Computed values

hexagonal ZrWN2 (space group P-6m2, #187), substitutional As on the N site (As_N) (next to 3 W and 2 Zr), 1-in-16 replacement
functional: PET-OMat-S (machine-learned potential)
ΔE_sub: 3.55 eV

hexagonal Ni4InSb (space group P-6m2, #187)
functional: PET-OMat-S (machine-learned potential)
elastic stiffness coefficient c44: 20.20 GPa

rhombohedral LuScPCl (space group R3m, #160), (11-20) face, 7.6 Å thick layer
functional: PBEsol
WF: 3.21 eV

YAu4Ag (space group F-43m), neutral Ag-on-Y antisite, 24-atom cell
functional: PBEsol
DOS near EF (about ±0.4 eV): 0.415 states/eV per atom

rhombohedral InAl2GaO6 (space group R3, #146)
functional: MACE-MPA-0 (machine-learned potential)
elastic stiffness coefficient c44: 89.42 GPa
highest zone-center phonon frequency of the computed cell: 671.5 1/cm
mixing energy relative to InGa3O6 and InAl3O6 in the R3 structure: 0.558 meV per atom
Poisson's ratio νH in the Hill approximation: 0.281
speed of sound (longitudinal, polycrystalline): 7.618 km/s
polycrystalline shear wave velocity: 4.203 km/s

monoclinic NaHS (space group P2_1/m, #11), (100) face, 11.3 Å thick layer
functional: LDA
surface formation energy: 0.35 J/m²

tetragonal Au2ZnSnTe4 (space group I-42m, #121), substitutional Al on the Sn site (Al_Sn), 1-in-4 replacement
functional: PBEsol
DOS near EF (about ±0.4 eV): 0.254 states/eV per atom

rhombohedral Y3Pd4 (space group R-3, #148), neutral Y-on-Pd antisite (Y_Pd) (site 2 of 3), periodic cell with 28 atoms
functional: AM05
DOS near EF (about ±0.4 eV): 0.591 states/eV per atom

monoclinic HfNbZr2Ti2N6 (space group Pm, #6), substitutional Sn on the Zr site (Sn_Zr) (site 1 of 2), 1-in-4 replacement
functional: SevenNet-0 (machine-learned potential)
ΔE_sub: 5.85 eV

Cu, (001) face, 14.3 Å thick layer
functional: PBE
DOS near EF (about ±0.2 eV): 0.284 states/eV per atom

trigonal MoVS2Se2 (space group P3m1, #156), neutral missing Se atom (Va_Se) (next to 3 V), 24-atom supercell, referenced to the pure elements
functional: SevenNet-0 (machine-learned potential)
remark: doubtful: it includes the strain energy of another functional's geometry
formation enthalpy: 1.30 eV

rhombohedral Li2Si (space group R-3m, #166), neutral Si-on-Li antisite (Si_Li) (11-fold site), periodic cell with 24 atoms
functional: MS2
DOS near EF (about ±0.4 eV): 0.224 states/eV per atom